2H-MoS2 (P6_3/mmc), Cl_S
functional: HSE06 hybrid DFT
(0/+1) CTL above the VBM: 0.87 eV
(0/+1) CTL below the CBM: 0.59 eV

fluorite CaF2, O_F–F_i
functional: r2SCAN meta-GGA
remark: O_F–F_i(-2) is lower with its parts further apart
(−2/−1) CTL above the VBM: 3.76 eV

Mg3ZnO4 (Pmmm), Li_Zn
functional: DD-RSH-CAM
remark: further charges may be stable
(0/+1) CTL above the VBM: 0.93 eV
(0/+1) CTL below the CBM: 5.87 eV
(−1/0) CTL above the VBM: 1.06 eV
(−1/0) CTL below the CBM: 5.73 eV

ThNI (P4/nmm), I vacancy
functional: DD-RSH-CAM
remark: further charges may be stable
(0/+1) CTL above the VBM: 3.28 eV
(0/+1) CTL below the CBM: 1.01 eV
(−1/0) CTL above the VBM: 3.90 eV
(−1/0) CTL below the CBM: 0.40 eV

ZnBeSe2 (I-42d), Al_Be
functional: HSE06 hybrid DFT
(−1/+1) CTL above the VBM: 3.16 eV
(−1/+1) CTL below the CBM: 0.45 eV

Na8Ga2O7 (P2_1/c), H_i
functional: DD-RSH-CAM
(−1/+1) CTL above the VBM: 5.12 eV
(−1/+1) CTL below the CBM: 1.19 eV

Ag2CdSnSeS3 (Cm), N_Se
functional: r2SCAN+rVV10 with HSE06 band edges
(−1/0) CTL above the VBM: 0.67 eV
(−1/0) CTL below the CBM: 0.46 eV

AgIn5Se8 (P-42m), H_i
functional: r2SCAN+rVV10 with HSE06 band edges
(0/+1) CTL above the VBM: 1.17 eV
(0/+1) CTL below the CBM: 0.02 eV